AuCu, thin (110)-oriented layer, about 10 Å thick, with Ga for the outermost Au | GGA-PBE | work function φ: 4.36 eV